When rhombohedral Cr2TaNbC4 [R3m] (R3m-ordered, unlike-pair fraction 30%) is calculated with r²SCAN, the E_form is -0.3 eV atom⁻¹.